At the HSE06+SOC level, PdBr₂ in C2/c shows a S (undoped, τ ∝ 1/DOS, 900 K) of -652 μV K⁻¹. At the r2SCAN level, Cu₂MgSiS₄ in I4̄2m shows a vibrational free energy at 50 K of 45 meV/atom, a vibrational free energy at 100 K of 43 meV/atom, a vibrational free energy at 200 K of 28 meV/atom, a vibrational free energy at 298 K of 4 meV/atom, a vibrational free energy at 600 K of -109 meV/atom and a vibrational free energy at 1000 K of -316 meV/atom.